Formula  Symmetry  Case  Method  Effective mass of electrons [m₀]
Pb3SO6  -  nanosheet  DFT-LDA  0.61
spinel Sn3N4  Fd-3m  -  GLLB-SC  0.12